Computed values

We ran transition-state theory on r²SCAN+rVV10 (no better than guessing on published processes) on the initial uptake of tetrakis(dimethylamido)hafnium after the inhibitor C6H6 (100 Pa; a layer with a one-molecule gap in each cell wherever it stays) on bare Ru(0001) versus amorphous HfO2 with 6.7 OH per nm² (precursor at 10 Pa) (remark: this method missed its lab check on sticking probabilities; first steps on ideal surfaces, not a film's selectivity; one patch of a glass that a learned potential made; the limits are for a further step that takes 1 s or no time; this approach missed its lab check on selectivity; uptake on Ru(0001) is rough) and found that its lower limit of log_10[R_uptake(Ru(0001))/R_uptake(HfO₂)] at 150 °C is -5.0, its lower limit of log_10[R_uptake(Ru(0001))/R_uptake(HfO₂)] at 250 °C is -6.1, its upper limit of log10 of the uptake rate on Ru(0001) over that on HfO₂ at 150 °C is -2.2 and its upper limit of log10 of the uptake rate on Ru(0001) over that on HfO₂ at 250 °C is -3.8.